When an isolated slab with 5 metal-atom layers built from bulk ferroelectric Pca21 Hf0.5Zr0.5O2 in the (111) orientation (clean slab, c as the polar axis, Hf layers alternating with Zr layers) is calculated with one-shot HSE06 on r²SCAN+rVV10 orbitals and geometries (remark: not checked against measurements; includes the effect of the field from its faces' net charge), the surface excess energy per unit area relative to the parent crystal, averaged over both sides is 1.295 J m⁻² and the E_rel (reference: bulk monoclinic P21/c) is 433.1 meV per cation.

When an isolated slab with 6 metal-atom layers built from bulk ferroelectric Pca21 HfO2 in the (001) orientation (polar along c, 1 O removed from each face per 26 Å² cell and 2 Cl added per O removed, polarity labels refer to the as-cut slab) is calculated with one-shot HSE06 on r²SCAN+rVV10 orbitals and geometries (remark: not checked against measurements; the film left that phase as it relaxed, and what it became depends on the search), the area-normalized excess energy ΔE/2A (average of both faces, relative to the crystal and free HCl and H2O at 0 K) is 1.058 J m⁻² and the ΔE vs. bulk m-phase (P21/c) and free HCl and H2O at 0 K is 360.1 meV per cation.

When a vacuum-separated ZrO2 (010) slab containing 6 cation planes and constructed from the nonpolar orthorhombic structure (space group Pbcn) (orientation given in the axes of a 5.0 × 5.6 × 5.2 Å cell, both faces clean) is calculated with r²SCAN+rVV10 (remark: not checked against measurements; the Pbcn crystal isn't quite a minimum; the film left that phase as it relaxed, and what it became depends on the search), the surface excess energy per unit area relative to the parent crystal, averaged over both sides is 1.402 J m⁻², the E_rel (reference: bulk monoclinic P21/c) is 522.5 meV per cation and the magnitude of the vacuum-level offset between the two faces is 0.00 eV.